Calculated properties

According to r²SCAN+rVV10, ordered In0.375Al0.625P0.75As0.25 in R3m (remark: doubtful: it includes the strain energy of another functional's geometry) has a formation energy of -0.5 eV per atom.
At the PET-MAD-S 1.6 (machine-learned potential) level, ScIr3Al2 in P4/mmm shows a formation energy of -1.1 eV per atom.
At the DFT-PBEsol level, CsRbS in F-43m shows a formation energy of -1.0 eV per atom.
According to SCAN+rVV10, CdHg3ZnS5 in R3m has a formation energy of -0.4 eV per atom.
At the DFT (LDA) level, ordered ZnS0.25Se0.25Te0.5 in I-42m shows a formation energy of -0.6 eV per atom.
At the LAK level, Al5PSb4 in R3m shows a formation energy of -0.3 eV per atom.
At the rVV10 level, Bi2SSe2 in C2/m shows a formation energy of -0.4 eV per atom.
At the PET-MAD-S 1.6 (machine-learned potential) level, Cd3HgTe4 in Pmm2 shows a formation energy of -0.5 eV per atom.
According to vdW-DF-cx, Au2GaAlO4 in P-6m2 has a formation energy of -1.7 eV per atom.
According to MACE-MPA-0 (machine-learned potential), Ta2Zr3 in Fmmm has a formation energy of 0.1 eV per atom.
At the PET-MAD-S 1.6 (machine-learned potential) level, LaInSi2 in P-3m1 shows a formation energy of -0.5 eV per atom.
According to DFT-r2SCAN, NaCdGaTe3 in Cm has a formation energy of -0.6 eV per atom.
At the DFT (LDA) level, In2Ga5N4As3 in Cm (remark: doubtful: it includes the strain energy of another functional's geometry) shows a formation energy of -0.4 eV per atom.
According to PET-OMAD-S (machine-learned potential), LaMo2Sn2C in P4/mmm has a formation energy of -0.2 eV per atom.
According to r²SCAN+rVV10, Pb3Sc4O9 in R-3 has a formation energy of -2.8 eV per atom.
According to WC, AgAlGeS4 in I-4 has a formation energy of -0.6 eV per atom.
According to SCAN, Cd2SSe in I-42d (remark: doubtful: it includes the strain energy of another functional's geometry) has a formation energy of -0.7 eV per atom.
At the mBEEF level, CoNi2 in I4/mmm shows a formation energy of 0.0 eV per atom.
According to PET-OMAD-S+D3(BJ) (machine-learned potential), InAlTe3 in P2_1/m (remark: doubtful: it relaxed to a cell whose proportions differ from the given one's by over 8%) has a formation energy of -0.2 eV per atom.
At the DFT-HSE06 level, Pd2NiSn4 in R-3m shows a formation energy of -0.4 eV per atom.
According to r²SCAN+rVV10, Nb6Pt3CuNi2 in C2/m has a formation energy of -0.4 eV per atom.
According to r²SCAN+rVV10, D022 TaPt3 has a formation energy of -0.8 eV per atom.
At the r²SCAN-L level, Rh3Hg2Sb in P-3m1 (remark: doubtful: it includes the strain energy of another functional's geometry) shows a formation energy of 0.0 eV per atom.
At the DFT-r2SCAN level, Sr2Rh3Sn in R-3m shows a formation energy of -0.5 eV per atom.
According to DFT-PBEsol, Cs2Hg3Zr2S8 in P-1 has a formation energy of -0.9 eV per atom.
According to AM05, FeCd3Se4 in P-42m (remark: doubtful: it includes the strain energy of another functional's geometry) has a formation energy of -0.4 eV per atom.
According to MACE-MPA-0 (machine-learned potential), Zr2ReRh in P4/mmm has a formation energy of -0.6 eV per atom.
At the DFT (LDA) level, Mg2AuAg in Fm-3m shows a formation energy of -0.5 eV per atom.
At the vdW-DF-cx level, ScAgCuSn in F-43m (remark: doubtful: it includes the strain energy of another functional's geometry) shows a formation energy of -0.3 eV per atom.
At the PET-MAD-S 1.6 (machine-learned potential) level, TaNbMoP3 in Cm shows a formation energy of -0.9 eV per atom.
According to MACE-MPA-0 (machine-learned potential), Cs2RbBr3 in P-3m1 has a formation energy of -1.9 eV per atom.
At the DFT-HSE06 level, Hf4Nb4ZnIn in Cmmm shows a formation energy of -0.1 eV per atom.